Simulation summary

compound; system; functional; remark; high-frequency dielectric constant along a; high-frequency dielectric constant along b; c-axis electronic dielectric constant
perovskite-type SrHfO3; (001) film at -2% biaxial strain, space group P21/m, pseudocubic axes a ≤ b; PBEsol on r2SCAN+rVV10 geometries; this method missed its lab check; 4.42; 4.43; 4.49
rutile TiO2 with 1 Si for Ti in 8 formula units; (001) film at 0% biaxial strain, space group C2/m, the ideal rutile cell's axes a ≤ b; PBEsol; the same calculation in PBEsol on the r2SCAN+rVV10 structure missed its lab check; 6.61; 6.61; 7.98
perovskite-type SrTiO3; (111) film clamped to the lattice of SrVO3, space group P-1, pseudocubic axes a ≤ b ≤ c; r2SCAN+rVV10; "not checked against measurements; from finite fields, so perhaps 2-3% low"; 5.59; 5.59; 5.58
perovskite-type LaLuO3; stress-free, space group Pnma, pseudocubic axes a ≤ b ≤ c; PBEsol; the same calculation in PBEsol on the r2SCAN+rVV10 structure missed its lab check; 4.71; 4.71; 4.50
perovskite-type CaTiO3; (111) film at +2% biaxial strain, space group Pc, pseudocubic axes a ≤ b ≤ c; LDA; the same calculation in PBEsol on the r2SCAN+rVV10 structure missed its lab check; 6.32; 6.32; 6.22
periodic (001) heterostructure of rutile-structured TiO2 and SnO2; 3 and 1 cation planes in turn, stress-free, space group Imma, the ideal rutile cell's axes a ≤ b; PBEsol; the same calculation in PBEsol on the r2SCAN+rVV10 structure missed its lab check; 6.14; 6.14; 7.24
oxygen-deficient B-doped rutile TiO2 (2 Ti-site B and 1 O vacancy in 8 f.u.); lowest arrangement found, stress-free, space group P1, the ideal rutile cell's axes a ≤ b; PBEsol; "the same calculation in PBEsol on the r2SCAN+rVV10 structure missed its lab check; the rutile cell is probably only metastable"; 5.09; 4.92; 6.44
perovskite CaTiO3 with 4 Ca replaced by Y and 4 Ti by Al in a supercell of 8 formula units; one quasi-random cell, stress-free, space group P1, pseudocubic axes a ≤ b ≤ c; PBEsol on r2SCAN+rVV10 geometries; this method missed its lab check; 5.05; 5.08; 5.03
perovskite SrTiO3 with 2 Sc for Ti and 1 O vacancy in 8 formula units; lowest arrangement found, stress-free, space group P1, pseudocubic axes a ≤ b ≤ c; PBEsol on r2SCAN+rVV10 geometries; this method missed its lab check; 5.42; 5.48; 5.20
Sr-site-substituted SrTiO3 in the perovskite structure (1 Ba per 4 f.u.); (001) film at -2% biaxial strain, space group Cmm2, pseudocubic axes a ≤ b; PBEsol; "the same calculation in PBEsol on the r2SCAN+rVV10 structure missed its lab check; for one orientation of the dopants"; 6.25; 6.20; 5.55
N-doped rutile TiO2 with 1 N replacing O and 1 interstitial H per 8 formula units; lowest arrangement found, stress-free, space group Cm, the ideal rutile cell's axes a ≤ b; PBEsol on r2SCAN+rVV10 geometries; this method missed its lab check; 7.40; 7.52; 8.79
TiO2 (anatase, 8 f.u.) with Ti partially replaced by 1 In and 1 Sb; lowest arrangement found, stress-free, space group P1, the ideal anatase cell's axes a ≤ b; LDA; the same calculation in PBEsol on the r2SCAN+rVV10 structure missed its lab check; 6.04; 5.84; 5.59